DFT-PBEsol predicts that Mg-doped rutile TiO$_2$ with 1 Mg replacing Ti and 1 O vacancy per 8 formula units (most stable candidate in the search, 0% biaxially strained (110) layer with Cm symmetry, rutile prototype axes with b ≥ a) (remark: not checked against measurements; for one orientation of the dopants; the cell is polar, so this may be a frozen ferroelectric's response; undoped rutile TiO2 comes out much too soft; includes local shifts around the defects) has an ionic polarization from formal charges of 16.1 μC/cm².
DFT-PBEsol predicts that Zr-substituted perovskite SrTiO$_3$ (1 Zr on Ti sites per 4 formula units) (P1 phase, (001) film, biaxial strain of +3%, a ≤ b in pseudocubic notation) (remark: not checked against measurements; for one orientation of the dopants; the cell is polar, so this may be a frozen ferroelectric's response; omits the quantum motion that keeps real SrTiO3 non-polar; includes local shifts around the defects) has an ionic polarization from formal charges of 29.1 μC/cm².
DFT (LDA) gives perovskite-phase CaTiO$_3$ with La occupying 1 of the Ca sites and N occupying 1 of the O sites in 8 formula units (zero-stress geometry in P1, lowest-energy atomic arrangement found, axes chosen so that a$_{pc}$ ≤ b$_{pc}$ ≤ c$_{pc}$) (remark: not checked against measurements; functionals disagree on how polar it is; the cell is polar, so this may be a frozen ferroelectric's response; includes local shifts around the defects) an ionic polarization from formal charges of 2.5 μC/cm².
r2SCAN+rVV10 gives Al-doped rutile TiO$_2$ with 2 Al replacing Ti and 1 O vacancy per 16 formula units (most energetically favorable configuration examined, (101) film epitaxially constrained to the RuO$_2$ lattice, symmetry P1, ideal rutile parent-cell axes) (remark: not checked against measurements; the rutile cell can't hold a distortion that may lower it; for one orientation of the dopants; the cell is polar, so this may be a frozen ferroelectric's response; undoped rutile TiO2 comes out much too soft; includes local shifts around the defects) an ionic polarization from formal charges of 7.7 μC/cm².
DFT-PBEsol predicts that Zr-substituted perovskite CaTiO$_3$ (3 Zr on Ti sites per 8 formula units) (one special quasirandom structure, stress-free, space group P1, pseudo-cubic axes ordered a ≤ b ≤ c) (remark: not checked against measurements; the cell is polar, so this may be a frozen ferroelectric's response; includes local shifts around the defects) has an ionic polarization from formal charges of 6.5 μC/cm².
DFT (LDA) gives rutile TiO2 with 2 Al for Ti and 1 O vacancy in 12 formula units (one quasi-random cell, stress-free, space group P1, the ideal rutile cell's axes a ≤ b) (remark: not checked against measurements; the cell is polar, so this may be a frozen ferroelectric's response; undoped rutile TiO2 comes out much too soft; includes local shifts around the defects) an ionic polarization from formal charges of 4.5 μC/cm².
DFT (LDA) gives rutile-type TiO$_2$ with 1 Y and 1 Sb substituted on the Ti sublattice per 8-formula-unit cell (lowest-energy configuration found, relaxed to zero stress, space group C2, parent rutile axes with a ≤ b) (remark: not checked against measurements; functionals disagree on whether it's polar; the cell is polar, so this may be a frozen ferroelectric's response; undoped rutile TiO2 comes out much too soft; includes local shifts around the defects) an ionic polarization from formal charges of 4.7 μC/cm².
DFT-PBEsol gives perovskite BaTiO3 with 5 Zr for Ti in 8 formula units (one quasi-random cell, stress-free, space group Pm, pseudocubic axes a ≤ b ≤ c) (remark: not checked against measurements; functionals give different space groups; the cell is polar, so this may be a frozen ferroelectric's response; includes local shifts around the defects) an ionic polarization from formal charges of 11.1 μC/cm².